DFT results

wurtzite gallium(III) nitride (#186), Al–N complex (Al_Ga–N_i), charge +2, spin 1/2, about C1 symmetry, nucleus: Ga with 4 N at 1.94 to 1.96 Å, 3.95 Å from the atom with the most spin
functional: r2SCAN on HSE06 geometries
remark: the isotropic part lacks core polarization; in a test radical the isotropic part was over 25% off the all-electron value
isotropic hyperfine parameter a(⁶⁹Ga): -7.74 MHz
dipolar hyperfine coupling T(⁶⁹Ga) (A∥ = A_iso + 2T): 0.54 MHz